Computed values

## Ba3Rh4Sn4 (space group I-42m), Al substituting for Sn, 1 in 12
DFT (PBEsol) results
ΔE_sub: 0.40 eV

## TaW3MoN5 (space group P3m1)
PBEsol+U results
N(E) within ~0.4 eV of E_F: 0.461 states/eV per atom

## BaRu2O6 (space group Pbam), (100) surface, 12.0 Å film
DFT (r2SCAN) results
work function: 4.72 eV

## V4In2CN (space group P-3m1), (10-10) facet, film 7.8 angstroms in thickness
DFT (PBEsol) results
work function: 3.80 eV